First-principles data

1. SrRh2(P2O7)2 (P-1): r2SCAN + SOC thermopower S (undoped, T = 900 K) -651 μV K⁻¹
2. Cu2CdGeSe3S (Cm): r2SCAN meta-GGA maximum phonon frequency 349 1/cm, frequency of the highest longitudinal optical (LO) mode at the Γ point 349 1/cm, ⟨ωph⟩ 156 1/cm, Debye temperature ΘD based on the mean phonon frequency ⟨ω⟩ 300 K, largest gap in the phonon spectrum 46 1/cm, vibrational zero-point energy 29.1 meV per atom